Calculated properties

[DFT (PBE)] CaSrHf2O6 (space group P4/mmm), at 3 GPa: modulus of rigidity (Hill average) = 95.70 GPa, VRH-averaged elastic modulus E = 243.4 GPa, C11 = 374.8 GPa, C12 = 80.45 GPa, C13 = 78.52 GPa
[DFT (PBE)] tetranickel nitride (space group No. 166): ρ = 8.143 g cm⁻³, mean nearest-neighbour distance = 2.153 Å, cell length a = 2.616 Å, unit-cell edge length c = 25.68 Å, shortest interatomic distance involving Ni = 1.948 Å
[DFT (PBE)] Ag3CdNiSe4 (space group P-43m), spins alternating (111) planes (remark: doubtful): E − E(FM start) = 2.14 meV per Ni atom
[PET-OMat-S+D3(BJ) (machine-learned potential)] BiGaSeTe2 (space group R3m): mean atomic volume = 28.0 A^3/atom